formula & space group & theory & stiffness matrix element C13 [GPa] & stiffness matrix element C33 [GPa] & stiffness matrix element C44 [GPa] & VRH Poisson's ratio & longitudinal wave velocity of the polycrystalline aggregate [km/s] & polycrystalline shear wave velocity [km/s] \\
\hline
KRhS2 & R3m & BEEF-vdW & 33.80 & 92.51 & 26.54 & 0.275 & 5.074 & 2.827 \\